First-principles data

[HSE06] BaCa(CO₃)₂ (barium calcium carbonate) (C2/c, No. 15): calculated Eg^dir = 6.83 eV, calculated band gap with SOC = 6.75 eV